Calculated properties

At the r²SCAN+SOC level, hole carriers in antiperovskite copper palladium nitride (remark: The undoped crystal's own electrons and holes change the coefficient by 10 μV/K or more up to 10²⁰ per cm³ at 300 K, up to 10²¹ at 600 K and up to 10²¹ at 900 K, and the second set's often at heavier doping and lower temperature too. Those values, of which some even have their sign reversed, hang on the overlap, and on giving electrons and holes the same relaxation time. r2SCAN can close a real gap. HSE06 gives these bands no gap) shows a thermoelectric power at 300 K and a carrier density of 1e+18 cm⁻³ of 23 μV K⁻¹, a thermoelectric power at 300 K and a carrier density of 1e+19 cm⁻³ of 24 μV K⁻¹, a thermoelectric power at 300 K and a carrier density of 1e+20 cm⁻³ of 36 μV K⁻¹ and a thermoelectric power at 300 K and a carrier density of 1e+21 cm⁻³ of 24 μV K⁻¹.
At the r²SCAN+SOC level, electrons in La2ZnSnS5 (space group Cmc21) (remark: The undoped crystal's own electrons and holes change the coefficient by 10 μV/K or more up to 10¹⁹ per cm³ at 900 K, and the second set's often at heavier doping and lower temperature too. Those values hang on the gap, and on giving electrons and holes the same relaxation time. r2SCAN usually makes a gap too narrow. HSE06 gives these bands a gap of 1.09 eV) shows a thermoelectric power at 300 K and a carrier density of 1e+18 cm⁻³ of -516 μV K⁻¹, a thermoelectric power at 300 K and a carrier density of 1e+19 cm⁻³ of -319 μV K⁻¹, a thermoelectric power at 300 K and a carrier density of 1e+20 cm⁻³ of -138 μV K⁻¹ and a thermoelectric power at 300 K and a carrier density of 1e+21 cm⁻³ of -24 μV K⁻¹.
According to HSE06+SOC, electrons in WMoSe4 (space group P-3m1) has a thermoelectric power at 300 K and a carrier density of 1e+18 cm⁻³ of -583 μV K⁻¹, a thermoelectric power at 300 K and a carrier density of 1e+19 cm⁻³ of -386 μV K⁻¹, a thermoelectric power at 300 K and a carrier density of 1e+20 cm⁻³ of -200 μV K⁻¹ and a thermoelectric power at 300 K and a carrier density of 1e+21 cm⁻³ of -60 μV K⁻¹.
At the r²SCAN+SOC level, hole carriers in inverse spinel zinc orthostannate (space group Imma) shows a thermoelectric power at 300 K and a carrier density of 1e+18 cm⁻³ of 726 μV K⁻¹, a thermoelectric power at 300 K and a carrier density of 1e+19 cm⁻³ of 528 μV K⁻¹, a thermoelectric power at 300 K and a carrier density of 1e+20 cm⁻³ of 331 μV K⁻¹ and a thermoelectric power at 300 K and a carrier density of 1e+21 cm⁻³ of 138 μV K⁻¹.